crystal; space group; system; theory; remark; heat of formation [eV/atom]; measured
MgHfRe2Fe2; Pm, No. 6; -; rev-vdW-DF2; doubtful: it includes the strain energy of another functional's geometry; -0.1; -
InAl2Sb3; P3m1, No. 156; -; PBEsol; -; -0.1; -
Cs4BaNa7; P-3m1, No. 164; -; MACE-MPA-0 (machine-learned potential); -; 0.0; -
ordered Pt5InAs0.5P0.5; Pmmm, No. 47; -; PBE; doubtful: it includes the strain energy of another functional's geometry; -0.4; -
B2CTe; R3m, No. 160; atomically thin sheet, layer count 1; optB86b-vdW; doubtful: it includes the strain energy of another functional's geometry; 0.8; -
CoAuSi2; Pmn2_1, No. 31; -; BLYP; doubtful: it includes the strain energy of another functional's geometry; 0.1; -
Cd2P3I; C2/c, No. 15; -; PBE; doubtful: it includes the strain energy of another functional's geometry; -0.3; -
AgCuBr2; R3m, No. 160; -; PBE; -; -0.4; -
WMoO6; Pm; sheet, 1 layer; rev-vdW-DF2; -; -2.1; -
diaspore (HAlO2); Pnma, No. 62; -; SevenNet-0 (machine-learned potential); -; -2.3; formation enthalpy -238.6 kcal/mol (diaspore)
Al5GaN6; C2/m, No. 12; -; PET-OMAD-S (machine-learned potential); -; -1.2; -
ordered SrHf0.5Ti0.5O3; P4/mbm, No. 127; -; MACE-MPA-0 (machine-learned potential); -; -3.4; -
TiTaC2; R-3m, No. 166; -; PBEsol; -; -0.8; -
InGa2P2As; P3m1, No. 156; -; PBEsol; -; -0.3; -
Ru2Si; Pnma, No. 62; -; r2SCAN; -; -0.4; -
cobalt metastannate; R-3, No. 148; -; PBE+rVV10L; doubtful: it includes the strain energy of another functional's geometry; -1.3; -